First-principles data

## Ce3Pt3Bi4 [I-43d]
r²SCAN+rVV10 results
calculated fundamental gap including spin–orbit effects: 0.00 eV
experiment: band gap 0.01 eV (single crystal, approximate, twice the activation energy, above about 50 K, activated resistivity)